Calculated properties

| compound | space group | method | remark | net magnetic moment [μB per atom] |
|---|---|---|---|---|
| δ-titanium dihydride | - | rVV10 | - | 0.00 |
| PdCrO2 | R-3m | SCAN | in its own antiferromagnetic order | 0.00 |